Calculated properties

Compound, Space group, Method, Remark, Energy of mixing from Zr3Ti3Sn2Pb and Zr3Nb3Sn2Pb in the P-62m structure [meV/atom]
PbSn2Nb2TiZr3, Amm2, LDA, doubtful: it includes the strain energy of another functional's geometry, -13.87